First-principles data

DFT-r2SCAN predicts that CdMg in P-6m2 (on the lattice of CdZn) has an electronic density of states near the Fermi level (within about 0.2 eV) of 0.273 states/eV per atom and a mean Fermi velocity ⟨vF⟩ of 12.32 10⁵ m/s.
DFT (LDA) gives Os2P2NCl in Pc (-2.25% strain applied along the [010] axis) a unit-cell parameter a of 5.599 Å, a cell parameter along the b axis of 5.472 Å, a c-axis length of 5.620 Å, a calculated density of 10.11 g/cm^3, a ⟨dNN⟩ of 2.083 Å and a min. Cl–1NN distance of 2.250 Å.
DFT-PBEsol predicts that TlPO3 in P-421c (-1% uniaxial strain along [001]) has a directional harmonic mean hole mass ⟨1/mh*⟩⁻¹ of 1.259 mₑ, a strain energy per atom of 0.188 meV atom⁻¹ and a σ_uniaxial (tensile > 0) of -0.202 GPa.
rev-vdW-DF2 gives Li2Cu in R3m a mean Fermi velocity ⟨vF⟩ of 8.335 10⁵ m/s.